rev-vdW-DF2 predicts that the WSi2N4/WSi2N4 bilayer at 0° twist in AbBcBbA BcCaCcB registry (sites labeled bottom to top, uppercase for anions, external vertical field D/ε0, upward taken as positive, frozen geometry, potential in the vacuum above minus that below, external linear potential removed) (remark: not checked against measurements) has an electrostatic potential step at 2 V/nm of 3259.7 mV.
RPBE ΔSCF on r2SCAN+rVV10 geometries gives a C atom (in C4H11NSi; bonded to 3 H and C; C-C 1.51 Å) of reacted SiH3(NEt2) (split into C4H11NSi (on Al and Ru) and 2 × H (on Ru)) on clean (110) surface of RuAl (coverage 1.00 × 10¹⁴ cm⁻²) (remark: its lab check passed, but had no case like this; other products may be lower) a core-level C 1s binding energy (from the Fermi level, calibrated to one measured line) of 284.55 eV.
HSE06 on r2SCAN geometries predicts that an O atom (bonded to 3 In and 1 Zn; 2.84 Å from the defect) at an O vacancy (charge +2; the missing O was bonded to 4 In; nearest metals In at 2.3 Å, In at 2.3 Å, In at 2.5 Å, In at 2.6 Å and Ga at 3.7 Å) in amorphous In-Ga-Zn oxide (In:Ga:Zn = 4:1:1) (remark: such values missed their lab check; a learned potential made the glass) has a quadrupole coupling C_Q of ¹⁷O of 2.12 MHz.
RPBE//rev-vdW-DF2 gives CH3 adsorbed on Si-terminated C54-TiSi2(111) (remark: the same calculation in rev-vdW-DF2 missed its lab check) an adsorption energy (negative if bound) of -1.72 eV and a formation energy (against CH4(g) and H2(g)) of 0.65 eV.
optB88-vdW//rev-vdW-DF2 gives AlF adlayer on the Ir(211) surface (cell cross-section 1.09 nm^2) (remark: not checked against measurements) a mean adsorption energy per adsorbate (negative if bound) (16.4 per nm²) of -3.21 eV.
HSE06 hybrid DFT predicts that Cd in an interstitial position (Cd_i) in Si (net spin moment: 1 μB for charge +1, 0 μB for charge 0, metastable defect configuration for charge 0) (remark: one charge is never the lowest (negative U)) has a mass-weighted displacement ΔQ between the charge states (+1/0) of 0.25 amu^½ Å and a largest displacement of an atom between the charge states (+1/0) of 0.01 Å.
LAK on r2SCAN geometries predicts that an O atom (bonded to 3 In and 1 Zn; 3.53 Å from the defect) at interstitial H (charge +1; as a hydroxyl; nearest metals Zn at 2.6 Å, In at 2.7 Å, Zn at 2.8 Å, In at 2.9 Å and In at 3.2 Å) in amorphous In-Zn oxide (In:Zn = 5:1) (remark: such values missed their lab check; a learned potential made the glass) has a quadrupole coupling C_Q of ¹⁷O of 4.68 MHz.
ωB97M-V/SMD//B3LYP-D4 gives the first transition state in the aqueous cleavage of the Zr-N bond of ZrF3-NHZr(OH)3 (a cluster model of the oxidised surface of a nitride of Zr) by H2O2 (keeping its O-O bond) (3 further explicit waters, etchant at 1 mol/L, a path on which the metal first binds the new group; at this point: Zr-O forms) a Zr-N Wiberg bond order (bond to the leaving group) of 0.43, an intrinsic atomic orbital charge on the central Zr of 1.89 e, an intrinsic atomic orbital charge on the leaving N of -0.98 e and a Zr-O Wiberg bond order (forming bond) of 0.05.
r2SCAN meta-GGA predicts that a Ga atom (bonded to 4 O at 1.81 to 1.85 Å) in amorphous InGaZnO4 generated with a cooling rate of 3 K/ps (pristine, quenched model 4) (remark: such values missed their lab check; a learned potential made the glass) has a quadrupole coupling C_Q of ⁷¹Ga of 27.4 MHz and a field-gradient asymmetry η of 0.46.
B2GP-PLYP-D3(BJ)//ωB97X-D3(BJ) predicts that the appearance of Cl⁺ from gaseous SnCl2(CO) under electron impact (co-products: SnCl(CO) + 2 e⁻) (remark: not checked against measurements) has a thermochemical threshold energy at 0 K of 16.77 eV.
r2SCAN meta-GGA predicts that an interstitial O2 molecule in amorphous Ga2O3 (charge -2, as a peroxide ion, with O bonded to Ga at 1.95 Å, Ga at 1.97 Å, and O bonded to Ga at 1.87 Å, Ga at 1.93 Å) (remark: a learned potential made the glass) has a O-O bond length of 1.448 Å, a highest harmonic wavenumber of the defect's atoms, with the host held of 943 cm-1 and a mean Bader charge of that O of -0.71 e.
B3LYP-D4/C-PCM with no outer waters predicts that aqueous [Sn(SO4)(H2O)3] (distorted seesaw, singlet, ligand bound by 1 sulfuryl O; ligand, in any protonation state: sulfate) has a O-H bond length of the most positive H of 0.973 Å, a zero-point energy of 237.8 kJ/mol and a coordination number of Sn of 4.